Simulation summary

DFT-r2SCAN run on CaRuSb2 (P4/nmm) finished: width of the hyperbolic frequency range = 0.30 eV, ⟨ε_2^inter⟩ (800–2500 nm) = 21
DFT-r2SCAN run on CuAu-type MgIn finished: Fermi-level DOS projected onto In 5s orbitals (per eV per In atom) = 0.097, Fermi-level DOS projected onto In 5p orbitals (per eV per In atom) = 0.42
r²SCAN+rVV10 run on C2H9ClFeN3O3S (P-1) finished: Fe 3d electron count per atom (filled states) = 6.5, occupied Fe 3d band center relative to the valence band maximum = -1.75 eV, C 2p electron count per atom (filled states) = 2.9, occupied C 2p band center relative to the valence band maximum = -5.79 eV, O 2p electron count per atom (filled states) = 4.3, occupied O 2p band center relative to the valence band maximum = -5.45 eV
DFT-r2SCAN run on hexagonal Mg3BN3 finished: B 2p electron count per atom (filled states) = 1.5, occupied B 2p band center relative to the valence band maximum = -4.67 eV, N 2p electron count per atom (filled states) = 4.8, occupied N 2p band center relative to the valence band maximum = -2.92 eV